At the r2SCAN level, K$_2$BaBeI$_6$ (Cmc2$_1$) shows a ΔE$_f$ of -1.49 eV per atom.

At the r2SCAN level, Li$_3$B$_4$C$_4$ (P2/m) shows a ΔE$_f$ of -0.29 eV per atom.

According to PBEsol, Zr4B4BiS (P-6m2) has a ΔE$_f$ of -1.04 eV per atom.

At the HSE06 level, Mg3N2 (P-3m1) shows a ΔE$_f$ of -0.65 eV per atom. Experimentally, Mg3N2 (Ia-3) has a formation enthalpy of -461.2 kJ/mol (298 K).

According to HSE06, SnTe$_3$O$_8$ (Ia-3) has a ΔE$_f$ of -1.14 eV per atom. As measured, it has a formation enthalpy of -1642 kJ/mol, or -1.418 eV/atom (cubic, 298 K, transpiration and drop calorimetry).

At the r²SCAN+U level, Na$_2$AgCu$_3$O$_6$ (P-1) shows a ΔE$_f$ of -0.87 eV per atom.

According to r2SCAN, HfTi$_2$Mo$_3$Si$_{12}$ (C222) has a ΔE$_f$ of -0.47 eV per atom.

According to r2SCAN, Ba$_2$YO$_4$ (I4/mmm) has a ΔE$_f$ of -2.92 eV per atom.

According to HSEsol, CdAlSiAs$_3$ (P2$_1$) has a ΔE$_f$ of -0.32 eV per atom.

At the r2SCAN level, T12-silicon shows a ΔE$_f$ of 0.06 eV per atom.

At the r2SCAN level, Cs4Rb2Ti2O7 (P21/c) shows a ΔE$_f$ of -2.40 eV per atom.

At the r²SCAN+rVV10 level, In$_4$TeSe$_2$ (Pnnm) shows a ΔE$_f$ of -0.48 eV per atom.

At the r2SCAN level, MgGaF3 (P4mm) shows a ΔE$_f$ of -2.90 eV per atom.

According to r2SCAN, BaLa$_4$Si$_3$O$_{13}$ (P6$_3$) has a ΔE$_f$ of -3.54 eV per atom.

At the r²SCAN+rVV10 level, Ag$_3$SbS$_4$ (Pnma) (spin-restricted) shows a ΔE$_f$ of -0.14 eV per atom.

According to r2SCAN, TiVC$_2$ (P6$_3$/mmc) has a ΔE$_f$ of -0.71 eV per atom.